With SOGGA, we obtain for the (010) surface of MgPd3P in P21/m (3.9 Å film) a calculated bandgap of 0.0 eV.